P42/mnm TaO2(110) on P3121 Te(10-10) by r2SCAN+rVV10 => shortest distance across the interface 2.70 Å, interface dipole -0.795 eV
SiO2 (10-11) (P3_221) on C (111) (Fd-3m), lattice match 4 by r2SCAN+rVV10 => shortest distance across the interface 1.39 Å
ZrO2 (001) (P4_2/nmc) on AlP (100) (F-43m) by r2SCAN+rVV10 => shortest distance across the interface 1.77 Å, interface dipole -1.62 eV
Fm-3m Au(111) on Fm-3m K2O(111) by r2SCAN+rVV10 => shortest distance across the interface 3.16 Å, interface dipole 3.14 eV
Ti (10-10) (P6_3/mmc) on CaO (100) (Fm-3m) by r2SCAN+rVV10 => shortest distance across the interface 2.06 Å, interface dipole 3.37 eV
Zr (0001) (P6_3/mmc) on HfO2 (111) (Fm-3m) by r2SCAN+rVV10 => shortest distance across the interface 2.27 Å, interface dipole 0.467 eV
Ti2C (111) (Fd-3m) on AlN (0001)A (P6_3mc) by r2SCAN+rVV10 => shortest distance across the interface 1.93 Å, interface dipole -0.581 eV
ScRh3 (100) (Pm-3m) on ZnS (100) (F-43m), lattice match 2 by r2SCAN+rVV10 => shortest distance across the interface 2.25 Å, interface dipole -1.53 eV